First-principles data

[r²SCAN] intermetallic MgTaNi2 in P4/mmm, No. 123: mean density of states in a window of roughly ±0.2 eV centred on EF = 0.492 states/eV per atom, Fermi-surface average of vF = 4.399 10⁵ m/s, ħω_p (directional average) = 4.552 eV, bare in-plane plasma frequency ωp,ab = 4.709 eV, ωp ∥ c = 4.221 eV, mean ρ0 × λ over crystal directions = 12.45 10⁻¹⁶ Ω m²
[optB86b-vdW] 1T-NbTe2 in P-3m1, at 0.5 GPa: mean density of states in a window of roughly ±0.2 eV centred on EF = 0.689 states/eV per atom, Fermi-surface average of vF = 4.298 10⁵ m/s
[r²SCAN] titanium molybdenum nitride TiMoN in Pmn2_1, No. 31: mean density of states in a window of roughly ±0.2 eV centred on EF = 0.503 states/eV per atom, ħω_p (directional average) = 4.387 eV, mean ρ0 × λ over crystal directions = 11.26 10⁻¹⁶ Ω m²
[optB88-vdW] intermetallic Rh2Cu3 in I4/mmm, No. 139, P = 4 GPa: mean density of states in a window of roughly ±0.2 eV centred on EF = 1.298 states/eV per atom, spin polarization around the Fermi energy = -11.30 %, largest local spin magnetic moment μ_spin = 0.267 μ_B